Calculated properties

1. Ba3SrU2O9 (C2): r2SCAN+U Pugh's ratio B/G 2.38, longitudinal speed of sound 4.78 km/s, speed of sound (transverse waves) 2.48 km/s, average elastic wave velocity vm 2.78 km/s, ΘD 320 K, κL,min 0.81 W/(m K)
2. monoclinic TlCrP2O7 (#14): r2SCAN+U me* 5.00 m_e
3. Nb5Co (Cmmm): DFT-r2SCAN magnetic moment 0.14 μB/atom
4. tetragonal BaCu2Te2 (#139): r2SCAN+rVV10 atomic volume 25.4 Å³ per atom
5. tetragonal Rh6IrAl (#123): DFT-r2SCAN real relative permittivity (n² − k²) at 633 nm -30, ε″(633 nm) 38
6. La2Cu4Al3Sn (P-4m2): DFT-r2SCAN average net Bader charge per La atom 1.49 e, average net Bader charge per Cu atom -1.30 e, average net Bader charge per Al atom 0.87 e, average net Bader charge per Sn atom -0.41 e
7. La8CoRh2Pd (P2/m): DFT-r2SCAN La 5d partial density of states at the Fermi level per eV per La atom 0.96, La 4f partial density of states at the Fermi level per eV per La atom 0.087, Co 3d partial density of states at the Fermi level per eV per Co atom 0.35, Rh 4d partial density of states at the Fermi level per eV per Rh atom 0.14, Pd 4d partial density of states at the Fermi level per eV per Pd atom 0.088
8. telluronevskite (Bi3TeSe2) (P-3m1): r2SCAN+rVV10 lightness in the CIE L*a*b* color space 81, a* value -1, yellowness (b*) -7, colour coordinate C* (CIELAB) 7
9. hexagonal YCo2Al3 (#191): DFT-r2SCAN shear modulus 74.5 GPa, Young's modulus (Y) 184 GPa, transverse contraction ratio 0.24, mass density 5.07 g/cm³, bulk modulus B 116 GPa, Ranganathan–Ostoja-Starzewski anisotropy index 0.03
10. rhombohedral Rb3Sc3HfSe8 (#166): r2SCAN+rVV10 me* (∥ ab) 0.60 m_e, me* along c 1.3 m_e
11. rhombohedral Pb2HgI4 (#166): r2SCAN+rVV10 formation energy from the elements -0.57 eV/atom
12. tetragonal Ni12CuGe3 (#123): DFT-r2SCAN single-crystal elastic constant C11 292 GPa, single-crystal elastic constant C12 168 GPa, single-crystal elastic constant C13 171 GPa, single-crystal elastic constant C33 287 GPa, single-crystal elastic constant C44 120 GPa, single-crystal elastic constant C66 118 GPa
13. monoclinic Sr2PaCl8 (#12): r2SCAN+rVV10 shifted to the HSE06 gap nb(589 nm) 1.69, refractive index (589 nm, nearly ⊥ ab plane) 1.71, real part of the refractive index at 589 nm with the electric field 6° off the a axis 1.74
14. tetragonal Ca2BiAs2 (#127): r2SCAN+rVV10 interband ε2 at 0.5 eV 9.6, interband ε2 at 0.75 eV 27, interband ε2 at 1 eV 30, interband ε2 at 1.25 eV 38, interband ε2 at 1.5 eV 29, interband ε2 at 2 eV 16
15. monoclinic LaMoO4 (#15): r2SCAN+U 5d orbital population per La atom (occupied states) 1.1, band center ε_5d − E_VBM of occupied La states -4.46 eV, 4f orbital population per La atom (occupied states) 0.2, band center ε_4f − E_VBM of occupied La states -3.45 eV, 4d orbital population per Mo atom (occupied states) 3.5, band center ε_4d − E_VBM of occupied Mo states -4.93 eV
16. tetragonal Ca2Cu4Ga3Ge (#115): DFT-r2SCAN minimum copper–gallium bond distance d_min 2.42 Å, minimum copper–germanium bond distance d_min 2.48 Å, minimum calcium–copper bond distance d_min 3.17 Å
17. hexagonal Nb4Al3 (#191): DFT-r2SCAN formation energy from the elements -0.34 eV/atom
18. 2-manganese tetraphosphide: DFT-r2SCAN incompressibility 143 GPa
19. triclinic Ti20Se19 (#1): DFT-r2SCAN magnetic moment 0.04 μB/atom
20. hexagonal Th2Mn12P7 (#174): DFT-r2SCAN Th 6d partial density of states at the Fermi level per eV per Th atom 0.48, Th 5f partial density of states at the Fermi level per eV per Th atom 0.28, Mn 3d partial density of states at the Fermi level per eV per Mn atom 0.62, P 3p partial density of states at the Fermi level per eV per P atom 0.090
21. CaCuF4 (I41/a): r2SCAN+U principal EFG component Vzz at the Ca site 0.63 ×10²¹ V/m², asymmetry parameter η of the Ca EFG tensor 0.00, modulus of the calcium nuclear quadrupole coupling e²Qq/h 0.620 MHz, highest Ca NQR frequency 0.133 MHz, principal EFG component Vzz at the Cu site -22.7 ×10²¹ V/m², asymmetry parameter η of the Cu EFG tensor 0.00
22. BaPtF6 (R-3): DFT-HSE06 computed Eg 4.92 eV
23. monoclinic Ag2CuFeF7 (#15): r2SCAN+U largest spin magnetic moment in an atom-centered sphere 4.04 μB, mean spin-splitting energy over the uppermost 1 eV of the occupied bands 0.008 eV, mean spin-splitting energy over the first 1 eV of the unoccupied bands 0.010 eV, min E(other magnetic orders) − min E(altermagnetic orders) 0.5 meV per magnetic atom
24. rhombohedral Sr3Pd6PtB2 (#166): DFT-r2SCAN density of states at the Fermi level 0.19 per eV per atom